Simulation summary

We ran PBE0-D3(BJ)//ωB97X-D3(BJ) on the gas-phase dissociative electron attachment e⁻ + SeH(SMe) → SeH⁻ + SMe (remark: not checked against measurements) and found that its thermochemical threshold at 0 K is 0.28 eV. We ran CCSD(T)//ωB97X-D3(BJ) on the gas-phase dissociative ionization e⁻ + LaH2(NH2) → LaH(NH2)⁺ + H + 2 e⁻ (remark: not checked against measurements) and found that its thermochemical threshold at 0 K is 8.10 eV.